DFT results

r²SCAN run on F-43m phase of InP with Pb-for-In substitution at 6.25% of the In positions (doping level 1.2×10²¹ cm⁻³), ordered neutral dopants, lattice constants fixed at pristine r2SCAN+rVV10 values (remark: not checked against measurements) finished: average linear lattice expansion if the cell were free to relax = 0.490 %, Δa/a per unit doping concentration = 4.00 Å^3, theoretical band gap change due to dopant-induced lattice strain alone = -0.086 eV